First-principles data

Compound & Space group & Functional & net magnetization [μ_B/atom] \\
\hline
Ti$_{2}$Pt$_{3}$Ag & Pmc2$_{1}$ & DFT (r2SCAN) & 0.00 \\
ordered Sn$_{0.5}$Si$_{0.5}$O$_{2}$ & I4$_{1}$/amd & r2SCAN+rVV10 & 0.00 \\
Mo$_{3}$N$_{4}$ & Pbcm & DFT (r2SCAN) & 0.00 \\
Mg$_{2}$Ga$_{2}$PN$_{5}$ & Pna2$_{1}$ & r2SCAN+rVV10 & 0.00 \\
SrNbVO6 & Pna21 & DFT (r2SCAN) & 0.00 \\
LaNiB & Pbam & DFT (r2SCAN) & 0.00 \\
BiPaPuO$_{6}$ & C2/m & hybrid DFT (HSE06) & 0.00 \\
Sc$_{2}$Si & P4/mbm & DFT (r2SCAN) & 0.00 \\